compound & system & functional & remark & C_Q (e²qQ/h) of ⁶⁷Zn [MHz] \\
\hline
amorphous InGaZnO4 (cooled at 270 K/ps) & Zn atom (bonded to 4 O; 3.58 Å from the defect) at interstitial H (charge +1; as a hydroxyl; nearest metals Ga at 2.5 Å, Zn at 2.5 Å, Ga at 2.7 Å, Ga at 3.4 Å and In at 3.4 Å) & HSE06 on r2SCAN geometries & such values missed their lab check; a learned potential made the glass & 40.9 \\